Calculations on InGaBP$_3$ (P3m1, No. 156) with PBEsol yield a volume of 18.8 Å³/atom.